Simulation summary

| compound | space group | case | functional | remark | result | expt. |
|---|---|---|---|---|---|---|
| PtPdSr2Ge6 | Amm2 | - | DFT-PBEsol | - | density of states within about 0.2 eV of the Fermi energy 0.333 states/eV per atom | - |
| ZnTe | P6_422 | - | BEEF-vdW | - | calculated lowest direct bandgap 0.218 eV | ZnTe (F-43m): band gap = 2.26 eV (298 K) |
| Ta2P3 | P-6m2 | - | MACE-MPA-0 (machine-learned potential) | - | arithmetic mean of the Voigt and Reuss shear moduli 68.57 GPa; Young's modulus E in the Hill approximation 177.3 GPa; stiffness matrix element C11 201.5 GPa; stiffness matrix element C12 77.71 GPa; stiffness matrix element C13 106.9 GPa; stiffness matrix element C33 363.5 GPa | - |
| Te4O4Se3S | Cm | - | HSE06+D3(BJ) | - | calculated E_gap 1.90 eV | - |
| BaSrICl3 | R3m | - | DFT-PBEsol | - | static dielectric constant 7.2 | - |
| La3FeNiAu2 | Cm | - | rev-vdW-DF2 | not the ground state | density of states within about 0.4 eV of the Fermi energy 0.948 states/eV per atom; spin polarisation in the vicinity of the Fermi level -25.13 %; maximum local spin moment 1.774 μB | - |
| AgCuSn | I4/mmm | - | DFT (LDA) | - | bulk elastic modulus 101 GPa | - |
| MoW3Se2Te6 | P3m1 | under uniaxial strain of -1.2% in the [1-100] direction | r2SCAN+rVV10 | - | volume per atom 24.1 Å³/atom | - |